DFT results

crystal; symmetry; method; remark; highest zone-center phonon frequency [cm⁻¹]
LuGe₃O₆H₃; R3m; MACE-MPA-0 (machine-learned potential); "doubtful: it relaxed to a cell whose proportions differ from the given one's by over 8%; without LO-TO splitting"; 3694
LiAg₂VS₃Se; Cm; DFT (r2SCAN); without LO-TO splitting; 459